Computed values

formula  symmetry  case  method  remark  isotropic component of the ⁹¹Zr hyperfine tensor [MHz]
monoclinic ZrO2  P21/c  La on Zr's site next to Nb on Zr's site, charge +1, spin 1/2, about C1 symmetry, nucleus: Zr with 7 O at 2.01 to 2.50 Å, 2.21 Å from the atom with the most spin  DD-PBE0 on HSE06 geometries  a lower, rearranged state exists; the isotropic part is numerically unsure by about 3 MHz; the isotropic part lacks core polarization  15.0